DFT results

crystal  symmetry  system  functional  remark  surface energy [J/m²]
tetragonal Rh2HfIn intermetallic  #139  (100)-oriented surface  DFT-r2SCAN  -  1.89
Rh2PtGe3  Pnma  (001) surface  DFT-r2SCAN  -  1.68
Al2SiSe  Pna21  (210) surface  DFT-r2SCAN  may be polar  0.73
monoclinic Na3SbO4  #13  (010)-oriented surface  r2SCAN+rVV10  -  0.83